crystal & case & method & remark & equilibrium defect charge state across the full band gap of Si0.75Ge0.25 [e] \\
\hline
SiO2 layer on Si0.75Ge0.25(110) strained to match silicon in-plane & Si dangling bond (backed by three Si, a centre of the Pb family) with P in place of the Si near the interface, d_int = 1.0 Å (in Si0.75Ge0.25, from interface #1) & HISS & one site in one model; shallow levels aren't counted & 0.00 \\